With GGA-PBEsol, we obtain for a slab cut parallel to the (001) plane of Au3In (slab thickness of about 10 Å) (remark: doubtful) an electronic density of states near the Fermi level (within about 0.2 eV) of 0.365 states/eV per atom.

Calculations on the (11-20) face of AuCu2La (R3m, no. 160) (6.4 Å thick) with optPBE-vdW yield an electronic density of states near the Fermi level (within about 0.2 eV) of 0.508 states/eV per atom.

With GGA-PBEsol, we obtain for the (100) surface of Cu2InSn (Pmmn) (6.1 Å film) (remark: doubtful) an electronic density of states near the Fermi level (within about 0.2 eV) of 0.410 states/eV per atom.

With HSE, we obtain for the (10-11) surface of Nb6Ru7 (R-3m) (8.7 Å film) an electronic density of states near the Fermi level (within about 0.2 eV) of 0.612 states/eV per atom.

With HSEsol, we obtain for the (100) face of GaPdRuZr (I-4m2, no. 119) (8.4 Å thick) an electronic density of states near the Fermi level (within about 0.2 eV) of 0.418 states/eV per atom.

With SOGGA, we obtain for the (010) face of Al5HfRh6 (Cmmm, no. 65) (6.3 Å thick) (remark: doubtful) an electronic density of states near the Fermi level (within about 0.2 eV) of 0.712 states/eV per atom.

With HSE, we obtain for the (001) face of C4NbTa4 (I4/m, no. 87) (8.9 Å thick) (remark: doubtful) an electronic density of states near the Fermi level (within about 0.2 eV) of 0.297 states/eV per atom.

Calculations on the (110) face of Bi2HgSn (Fm-3m, no. 225) (8.1 Å thick) with r²SCAN (remark: doubtful) yield an electronic density of states near the Fermi level (within about 0.2 eV) of 0.557 states/eV per atom.